DFT results

## CaLa5Te6 (C2/m)
r2SCAN+rVV10 results
elastic stiffness constant C11: 91.6 GPa
elastic stiffness constant C12: 31.3 GPa
elastic stiffness constant C13: 48.1 GPa
elastic stiffness constant C22: 91.5 GPa
elastic stiffness constant C23: 48.3 GPa
elastic stiffness constant C33: 73.8 GPa

## SrPdCr2O8 (P-3)
r2SCAN meta-GGA results
average Bader charge of Sr: 1.71 e
average Bader charge of Pd: 1.33 e
average Bader charge of Cr: 2.17 e
average Bader charge of O: -0.92 e

## TlAlV2O8 (C2/m)
r2SCAN meta-GGA results
average atomic basin volume of thallium from Bader analysis: 15.4 Å3
average atomic basin volume of aluminum from Bader analysis: 3.2 Å3
average atomic basin volume of vanadium from Bader analysis: 7.6 Å3
average atomic basin volume of oxygen from Bader analysis: 14.6 Å3

## Gd2PoS2 (P-3m1)
r2SCAN+rVV10 results
volume: 27.7 A^3/atom

## Cs2TiTeS2 (Cmcm)
r2SCAN+rVV10 results
energy above hull (E_hull): 0.0 meV per atom
E_coh: 4.06 eV/atom
crystal density: 4.20 g cm⁻³
ΔE_f with SOC: -1.537 eV/atom

## Fe7O2F14 (P-1)
r2SCAN+U results
nearest-neighbour bond length d(Fe–O): 1.87 angstrom
nearest-neighbour bond length d(Fe–F): 1.89 angstrom

## SrCaLa14 (P4/mmm)
r2SCAN meta-GGA results
density of states at the Fermi energy: 0.88 per eV per atom

## HgBeTe2 (I-42d)
r2SCAN shifted to the HSE06 gap + SOC results
calculated absorption onset energy minus bandgap: 0.20 eV
photon energy hν at the 10 per micron onset of direct absorption: 2.50 eV
589 nm absorption coefficient due to k-conserving transitions: 3.1 per μm
ideal solar cell efficiency η (thickness L = 0.5 μm, direct absorption): 25.4 %

## Ti5S8 (Pm)
HSE06 hybrid DFT results
calculated band-gap energy: 0.00 eV

## Rh3PdGe4 (Pm)
r2SCAN meta-GGA results
modulus of elasticity in shear: 74.7 GPa
modulus of elasticity in tension: 195 GPa
Poisson's ratio σ: 0.30
crystal density: 9.53 g cm⁻³
K: 163 GPa
elastic anisotropy (universal index): 0.55

## FeCuZn2 (R-3m)
r2SCAN meta-GGA results
absorption cross section per unit volume of a small sphere in water from 400 to 700 nm: 16 μm²/μm³
absorption cross section per unit volume of a small sphere in water from 700 to 1350 nm: 3.4 μm²/μm³

## Ra2CdRuO6 (Fm-3m)
r2SCAN meta-GGA results
calculated band-gap energy: 0.00 eV

## TlCaMnCl5 (C2/c)
r2SCAN+U+rVV10 shifted to the HSE06 gap results
photon energy hν at the 1 per micron onset of direct absorption: 5.42 eV
calculated absorption onset energy minus bandgap: 0.03 eV
photon energy hν at the 10 per micron onset of direct absorption: 5.78 eV
589 nm absorption coefficient due to k-conserving transitions: 0.00 per μm
ideal solar cell efficiency η (thickness L = 0.5 μm, direct absorption): 0.0 %

## Y4Pd15Bi (P4/mmm)
r2SCAN meta-GGA results
calculated energy gap including spin-orbit interaction: 0.00 eV

## HfZr2NiRu2Al3 (Amm2)
r2SCAN meta-GGA results
imaginary dielectric function ε_2 (interband only) at 3 eV: 18
imaginary dielectric function ε_2 (interband only) at 5 eV: 9.0

## L12 CrPd3
r2SCAN meta-GGA results
Cr 3d partial density of states at the Fermi level per eV per Cr atom: 1.58
Pd 4d partial density of states at the Fermi level per eV per Pd atom: 1.15

## LaYTe6 (Amm2)
r2SCAN+rVV10 results
elastic stiffness constant C11: 102 GPa
elastic stiffness constant C12: 62.7 GPa
elastic stiffness constant C13: 13.1 GPa
elastic stiffness constant C22: 100 GPa
elastic stiffness constant C23: 13.7 GPa
elastic stiffness constant C33: 57.6 GPa

## Mn2HfTiO6 (R3)
r2SCAN+U results
absolute value of the nuclear quadrupole coupling constant of titanium: 7.65 MHz
highest nuclear quadrupole resonance frequency of titanium: 1.64 MHz

## Pd4Ag4Au5 (I4/m)
r2SCAN meta-GGA results
ρλ figure of merit along the worst transport axis: 16.0 ×10⁻¹⁶ Ω m²

## Na3IO4 (Pmn21)
r2SCAN + SOC results
spin splitting ΔE_VB: 13 meV
energy separation of the spin-split conduction bands: 23 meV

## HfMn2 (R-3m)
r2SCAN meta-GGA results
d ln M/d ln V: 2.35
K: 66.5 GPa

## YMg9Cu3 (C2/m)
r2SCAN meta-GGA results
imaginary dielectric function ε_2 (interband only) at 0.5 eV: 128
imaginary dielectric function ε_2 (interband only) at 0.75 eV: 63
imaginary dielectric function ε_2 (interband only) at 1 eV: 40
imaginary dielectric function ε_2 (interband only) at 1.25 eV: 26
imaginary dielectric function ε_2 (interband only) at 1.5 eV: 20
imaginary dielectric function ε_2 (interband only) at 2 eV: 19

## Co2IrGa (F-43m)
r2SCAN meta-GGA results
formation enthalpy: -0.14 eV/atom

## Sc4Rh2Ga (R-3m)
r2SCAN meta-GGA results
imaginary dielectric function ε_2 (interband only) at 3 eV: 11
imaginary dielectric function ε_2 (interband only) at 5 eV: 11

## Ba3Y2MoO9 (P-3m1)
r2SCAN meta-GGA results
r²SCAN bandgap excluding SOC: 2.25 eV

## ordered ScHf0.5Zr0.5 (Pmm2)
r2SCAN meta-GGA results
ε′(633 nm): -5.8
imaginary dielectric function ε_2(633 nm): 15

## Rb2U3Po6 (C2/m)
r2SCAN+rVV10 results
magnitude of m_s(U) with SOC: 2.51 μB
total m_s (with SOC): 7.81 μB per formula unit

## HfTaFe2 (P4/mmm)
r2SCAN meta-GGA results
average Bader charge of Hf: 1.31 e
average Bader charge of Ta: 0.71 e
average Bader charge of Fe: -1.01 e

## CdAl4As4Se (R3m)
r2SCAN meta-GGA results
density-of-states mass of conduction electrons: 0.87 m0
conduction band effective density of states N_c at 300 K: 2e+19 per cm³
energy separation to the next conduction band: 0.44 eV
hole effective mass m_p*: 0.74 m0
hole density-of-states effective mass: 1.6 m0
effective density of states for holes at T = 300 K: 5e+19 per cm³

## SrAm2Ti2O7 (I4/mmm)
r2SCAN+U results
2p orbital population per O atom (occupied states): 4.9
occupied O 2p band center relative to the Fermi level: -5.29 eV

## CsNaVSe3 (Cmcm)
HSE06 hybrid DFT results
calculated direct gap E_g^dir: 1.50 eV

## Cr2Th3N6 (I4/mmm)
r2SCAN meta-GGA results
nearest-neighbour bond length d(Cr–N): 1.94 angstrom
nearest-neighbour bond length d(Th–N): 2.33 angstrom